Simulation summary

1. pristine (111) facet of Au, ordered monolayer of the carboxylic acid C7HF5O2 (R-COOH → RCOO* + ½ H2, R = pentafluorophenyl), coverage 3.92 molecules nm⁻², 2 per surface cell: BEEF-vdW on rev-vdW-DF2 geometries (remark: this kind of calculation missed its lab check; such changes were mostly too negative; without the herringbone reconstruction) work function change upon coating 1.14 eV
2. bare tetragonal SrTiO3(001), TiO2-ended, ordered monolayer of the sulfonic acid C12H26O3S (R-SO3H → RSO3* + H*, R = dodecyl, H* on a surface anion), coverage 4.95 molecules nm⁻², 3 per surface cell: rev-vdW-DF2 (remark: this kind of calculation missed its lab check; such changes were mostly too negative) work function shift relative to the uncoated surface, from the vacuum potential step in the absence of band bending -0.23 eV
3. pristine (111) facet of Ni, ordered monolayer of the thiol C18H38S (R-SH → RS* + ½ H2, R = octadecyl), coverage 4.81 molecules nm⁻², 1 per surface cell: rev-vdW-DF2 (remark: this kind of calculation missed its lab check; such changes were mostly too negative) work function change upon coating -1.88 eV
4. bare Rh(111), ordered monolayer of the amine C6H7N (R-NH2 → RNH2*, R = phenyl), 3.22 molecules per nm², 1 per cell: BEEF-vdW on rev-vdW-DF2 geometries (remark: this kind of calculation missed its lab check; such changes were mostly too negative) work function change upon coating -2.03 eV
5. bare Cu(100), ordered monolayer of the phosphonic acid C6H6F9O3P (R-PO(OH)2 → RPO3H* + ½ H2, R = 1H,1H,2H,2H-perfluorohexyl), 2.25 molecules per nm², 1 per cell: BEEF-vdW on rev-vdW-DF2 geometries (remark: this kind of calculation missed its lab check; such changes were mostly too negative) work function change upon coating -0.61 eV
6. bare Ag(111), ordered monolayer of the phosphonic acid C11H25O3P (R-PO(OH)2 → RPO3H* + ½ H2, R = undecyl), 4.63 molecules per nm², 1 per cell: rev-vdW-DF2 (remark: this kind of calculation missed its lab check; such changes were mostly too negative) work function change upon coating -0.72 eV
7. adsorbate-free rutile-type GeO₂(110), ordered monolayer of the amine C10H6F17N (R-NH2 → RNH2*, R = 1H,1H,2H,2H-perfluorodecyl), coverage 2.24 molecules nm⁻², 2 per surface cell: optB88-vdW on rev-vdW-DF2 geometries (remark: this kind of calculation missed its lab check; sensitive to the slab's thickness; such changes were mostly too negative) work function shift relative to the uncoated surface, from the vacuum potential step in the absence of band bending -1.56 eV
8. pristine (110) facet of W, ordered monolayer of the carboxylic acid C12H22O2 (R-COOH → RCOO* + ½ H2, R = undec-10-enyl), coverage 4.72 molecules nm⁻², 1 per surface cell: r2SCAN+rVV10 on rev-vdW-DF2 geometries (remark: this kind of calculation missed its lab check; such changes were mostly too negative; a carboxylate has bent over, and binds through its carbon too) work function change upon coating -0.92 eV
9. H-terminated Si(110) (one H per surface Si atom), ordered monolayer of the alkyne C20H38 (Si-H* + R-C≡CH → Si-CH=CHR*, R = octadecyl), coverage 4.79 molecules nm⁻², 2 per surface cell: BEEF-vdW on rev-vdW-DF2 geometries (remark: this kind of calculation missed its lab check; such changes were mostly too negative) work function shift relative to the uncoated surface, from the vacuum potential step in the absence of band bending -0.96 eV
10. clean RuO₂(110), ordered monolayer of the thiol C8H18S (R-SH → RS* + H*, R = octyl, H* on a surface anion), coverage 5.1 molecules nm⁻², 2 per surface cell: optB88-vdW on rev-vdW-DF2 geometries (remark: this kind of calculation missed its lab check; r2SCAN+rVV10's magnetism here may be an artefact; such changes were mostly too negative; noisy by about 0.05 eV; a packing that reacted further is lower, so the layer may not last; without spin, though the layer may be magnetic) work function change upon coating -2.13 eV
11. adsorbate-free wurtzite-structure ZnO(101̄0), ordered monolayer of the alcohol C10H5F17O (R-OH → RO* + H*, R = 1H,1H,2H,2H-perfluorodecyl, H* on a surface anion), coverage 2.98 molecules nm⁻², 1 per surface cell: BEEF-vdW on rev-vdW-DF2 geometries (remark: this kind of calculation missed its lab check; such changes were mostly too negative; protons moved, so the layer isn't quite the equation's product) work function shift relative to the uncoated surface, from the vacuum potential step in the absence of band bending 0.15 eV
12. clean AlN(101̄0), ordered monolayer of the thiol C11H25NS (R-SH → RS* + H*, R = 11-aminoundecyl, H* on a surface anion), coverage 2.59 molecules nm⁻², 2 per surface cell: r2SCAN+rVV10 on rev-vdW-DF2 geometries (remark: this kind of calculation missed its lab check; such changes were mostly too negative) work function shift relative to the uncoated surface, from the vacuum potential step in the absence of band bending -1.42 eV
13. pristine (111) facet of Pt, ordered monolayer of the amine C4H11N (R-NH2 → RNH2*, R = butyl), coverage 4.28 molecules nm⁻², 2 per surface cell: BEEF-vdW on rev-vdW-DF2 geometries (remark: this kind of calculation missed its lab check; such changes were mostly too negative) work function change upon coating -3.33 eV
14. bare Re(0001), ordered monolayer of the carboxylic acid C9H18O2 (R-COOH → RCOO* + ½ H2, R = octyl), 5.08 molecules per nm², 1 per cell: rev-vdW-DF2 (remark: this kind of calculation missed its lab check; such changes were mostly too negative) work function change upon coating -1.85 eV
15. hydroxyl-terminated α-Al₂O₃(0001) (bridging OH, 15.3 nm⁻²), ordered monolayer of the aminosilane C10H16F9NSi (O-H* + R-SiMe2(NMe2) → O-SiMe2R* + HNMe2, R = 1H,1H,2H,2H-perfluorohexyl), coverage 2.56 molecules nm⁻², 2 per surface cell: BEEF-vdW on rev-vdW-DF2 geometries (remark: this kind of calculation missed its lab check; such changes were mostly too negative) work function shift relative to the uncoated surface, from the vacuum potential step in the absence of band bending 1.24 eV
16. bare WC(0001), ending in W, ordered monolayer of the phosphonic acid C6H7O3P (R-PO(OH)2 → RPO3H* + ½ H2, R = phenyl), coverage 4.55 molecules nm⁻², 2 per surface cell: rev-vdW-DF2 (remark: this kind of calculation missed its lab check; such changes were mostly too negative) work function change upon coating -2.93 eV
17. pristine (111) facet of Al, ordered monolayer of the carboxylic acid C8H8O2 (R-COOH → RCOO* + ½ H2, R = benzyl), coverage 3.63 molecules nm⁻², 1 per surface cell: BEEF-vdW on rev-vdW-DF2 geometries (remark: this kind of calculation missed its lab check; such changes were mostly too negative; a thicker slab binds a little more weakly) work function change upon coating -1.22 eV
18. bare GaN(10-10), ordered monolayer of the sulfonic acid C18H38O3S (R-SO3H → RSO3* + H*, R = octadecyl, H* on a surface anion), 3.04 molecules per nm², 1 per cell: r2SCAN+rVV10 on rev-vdW-DF2 geometries (remark: this kind of calculation missed its lab check; such changes were mostly too negative) work function shift relative to the uncoated surface, from the vacuum potential step in the absence of band bending -0.38 eV
19. bare hex-La₂O₃(0001), ordered monolayer of the phosphonic acid C18H39O3P (R-PO(OH)2 → RPO3H* + H*, R = octadecyl, H* on a surface anion), coverage 2.99 molecules nm⁻², 2 per surface cell: BEEF-vdW on rev-vdW-DF2 geometries (remark: this kind of calculation missed its lab check; such changes were mostly too negative; protons moved, so the layer isn't quite the equation's product; includes a rearrangement of the surface) work function shift relative to the uncoated surface, from the vacuum potential step in the absence of band bending -0.40 eV
20. bare monoclinic HfO2(001), ordered monolayer of the carboxylic acid C12H22O2 (R-COOH → RCOO* + H*, R = undec-10-enyl, H* on a surface anion), 3.79 molecules per nm², 1 per cell: rev-vdW-DF2 (remark: this kind of calculation missed its lab check; such changes were mostly too negative; the surface may rebuild to a lower form; includes a rearrangement of the surface) work function shift relative to the uncoated surface, from the vacuum potential step in the absence of band bending -1.60 eV
21. 4H-SiC(0001), with one OH on each top Si atom, ordered monolayer of the silanetriol C6H7F9O3Si (O-H* + R-Si(OH)3 → O-Si(OH)2R* + H2O, R = 1H,1H,2H,2H-perfluorohexyl), 2.44 molecules per nm², 1 per cell: rev-vdW-DF2 (remark: this kind of calculation missed its lab check; on the hexagonally stacked one of this polytype's two terraces; such changes were mostly too negative; the silanes aren't cross-linked; the uncoated slab has two close forms, which differ in work function) work function shift relative to the uncoated surface, from the vacuum potential step in the absence of band bending 1.66 eV
22. pristine (110) facet of Ta, ordered monolayer of the phosphonic acid C6H7O3P (R-PO(OH)2 → RPO3* + H2, R = phenyl), coverage 3.72 molecules nm⁻², 2 per surface cell: optB88-vdW on rev-vdW-DF2 geometries (remark: this kind of calculation missed its lab check; such changes were mostly too negative; noisy by about 0.05 eV) work function change upon coating -2.70 eV
23. bare monoclinic WO3(001), ordered monolayer of the carboxylic acid C12H22O2 (R-COOH → RCOO* + H*, R = undec-10-enyl, H* on a surface anion), 3.69 molecules per nm², 2 per cell: rev-vdW-DF2 (remark: this kind of calculation missed its lab check; such changes were mostly too negative; protons moved, so the layer isn't quite the equation's product) work function shift relative to the uncoated surface, from the vacuum potential step in the absence of band bending -1.53 eV
24. bare tetragonal W2N(001), of the β-Mo2N type, ordered monolayer of the thiol C18H38S (R-SH → RS* + ½ H2, R = octadecyl), 5.46 molecules per nm², 1 per cell: r2SCAN+rVV10 on rev-vdW-DF2 geometries (remark: this kind of calculation missed its lab check; such changes were mostly too negative) work function change upon coating -0.78 eV
25. bare (101) surface of anatase TiO₂, ordered monolayer of the carboxylic acid C12H22O2 (R-COOH → RCOO* + H*, R = undec-10-enyl, H* on a surface anion), coverage 2.58 molecules nm⁻², 1 per surface cell: BEEF-vdW on rev-vdW-DF2 geometries (remark: this kind of calculation missed its lab check; such changes were mostly too negative) work function shift relative to the uncoated surface, from the vacuum potential step in the absence of band bending -1.21 eV
26. clean NiAl(110), ordered monolayer of the sulfonic acid C4H10O3S (R-SO3H → RSO3* + ½ H2, R = butyl), coverage 3.46 molecules nm⁻², 2 per surface cell: optB88-vdW on rev-vdW-DF2 geometries (remark: this kind of calculation missed its lab check; such changes were mostly too negative; noisy by about 0.05 eV) work function change upon coating -0.71 eV
27. adsorbate-free rutile-type SnO₂(110), ordered monolayer of the thiol C11H25NS (R-SH → RS* + H*, R = 11-aminoundecyl, H* on a surface anion), coverage 3.11 molecules nm⁻², 2 per surface cell: r2SCAN+rVV10 on rev-vdW-DF2 geometries (remark: this kind of calculation missed its lab check; sensitive to the slab's thickness; such changes were mostly too negative) work function shift relative to the uncoated surface, from the vacuum potential step in the absence of band bending -1.17 eV
28. pristine (0001) facet of Ti, ordered monolayer of the amine C18H39N (R-NH2 → RNH2*, R = octadecyl), coverage 4.49 molecules nm⁻², 1 per surface cell: rev-vdW-DF2 (remark: this kind of calculation missed its lab check; r2SCAN+rVV10's magnetism here may be an artefact; such changes were mostly too negative; without spin, though the layer may be magnetic) work function change upon coating -2.70 eV
29. bare Ga₂O₃(010) in its β phase, ordered monolayer of the carboxylic acid C9H18O2 (R-COOH → RCOO* + H*, R = octyl, H* on a surface anion), coverage 1.46 molecules nm⁻², 1 per surface cell: BEEF-vdW on rev-vdW-DF2 geometries (remark: this kind of calculation missed its lab check; such changes were mostly too negative) work function shift relative to the uncoated surface, from the vacuum potential step in the absence of band bending -1.26 eV
30. clean TiN(100), ordered monolayer of the alkyne C12H5F17 (R-C≡CH → RCC* + ½ H2, R = 1H,1H,2H,2H-perfluorodecyl), coverage 3.2 molecules nm⁻², 2 per surface cell: rev-vdW-DF2 (remark: this kind of calculation missed its lab check; such changes were mostly too negative) work function change upon coating 2.24 eV
31. clean RuAl(110), ordered monolayer of C6H6O (R-OH → RO* + ½ H2, R = phenyl), coverage 3.99 molecules nm⁻², 2 per surface cell: r2SCAN+rVV10 on rev-vdW-DF2 geometries (remark: this kind of calculation missed its lab check; r2SCAN+rVV10's magnetism here may be an artefact; such changes were mostly too negative) work function change upon coating -1.32 eV
32. clean MgO(100), ordered monolayer of the thiol C8H18S (R-SH → RS* + H*, R = octyl, H* on a surface anion), coverage 3.79 molecules nm⁻², 1 per surface cell: rev-vdW-DF2 (remark: this kind of calculation missed its lab check; such changes were mostly too negative; protons moved, so the layer isn't quite the equation's product) work function shift relative to the uncoated surface, from the vacuum potential step in the absence of band bending -0.96 eV